First-principles data

Q: What does r2SCAN+rVV10 give for the (10-11) surface of GeSiBr [P-3m1]?
A: The surface energy σ is 0.83 J/m².

Task: estimate the r²SCAN result for the (100) surface of orthorhombic Al$_{3}$BS$_{6}$ [Pmn2$_{1}$].
Answer: surface energy σ 0.44 J/m²

Q: What does HSE give for monoclinic Pt$_{2}$InSbSe$_{2}$ [P2$_{1}$]?
A: The theoretical E$_{g}$ is 0.00 eV.

Task: estimate the HSE result for rock-salt MgS [Fm-3m].
Answer: theoretical E$_{g}$ 3.80 eV

Task: estimate the r²SCAN result for B1 HfN.
Answer: logarithmic average phonon frequency ω$_{log}$ in r2SCAN 22.3 meV, intrinsic London penetration depth calculated with r²SCAN 30 nm, clean-limit coherence length (r2SCAN) 57 nm, Fermi-surface variation of the superconducting energy gap Δ calculated with r2SCAN 51 % and twice the first moment of the Eliashberg function α²F(ω) in r2SCAN 1197 meV²

Q: What does r²SCAN give for monoclinic TaO(AsO$_{4}$) [C2] (remark: without LO-TO splitting)?
A: The ω$_{max}$(Γ) is 1010 1/cm.

Task: estimate the r²SCAN result for orthorhombic PrNiIn$_{4}$ [Cmcm].
Answer: calculated density 8.07 g/cm3, formation energy ΔE$_{cp}$ relative to the most competing phases -3 meV/atom and electronic DOS g(E$_{F}$) 0.37 per eV per atom

Q: What does r²SCAN give for the (001) surface of OII-HfO$_{2}$?
A: The surface energy σ is 1.18 J/m².

Q: What does r2SCAN0 give for orthorhombic Cs$_{3}$ReO$_{5}$ [P2$_{1}$2$_{1}$2$_{1}$]?
A: The theoretical smallest direct gap is 5.49 eV, the calculated density is 4.85 g/cm3 and the formation energy ΔE$_{cp}$ relative to the most competing phases is 35 meV/atom.

Task: estimate the r²SCAN result for the (130) surface of TaIrAl [Cmcm].
Answer: surface energy σ 2.22 J/m²

Task: estimate the r²SCAN result for trigonal MgBe$_{2}$V$_{2}$O$_{8}$ [P-3].
Answer: magnetization M 0.00 μB per atom

Task: estimate the HSE06 with spin-orbit coupling, on the junction's k-mesh result for tetragonal BeZnSn$_{2}$As$_{4}$ [I-4].
Answer: theoretical energy gap E$_{g}$ of the crystal forming the junction (spin-orbit interaction included) 1.02 eV